compound, symmetry, case, method, remark, result
ordered PbSnS1.5Te0.5(100) surface, "P-1, No. 2", t_film = 13.8 Å, HISS, "doubtful: the cells may differ in a second way, such as a distortion that only some of them made, so their differences needn't come from the stated change", calculated electronic band gap 1.41 eV
V5Ga3, I-4m2, "(100) surface, 7.3 Å film", PBEsol, -, WF 4.49 eV
Mg2Ga2S2Se3, "P-3m1, No. 164", "ultrathin sheet, 2 monolayers", HSE06+D3, -, calculated electronic band gap 1.74 eV
FeZn(110) surface, "P4/mmm, No. 123", t_film = 7.1 Å, LDA, doubtful: it includes the strain energy of another functional's geometry, specific surface energy 2.08 J/m²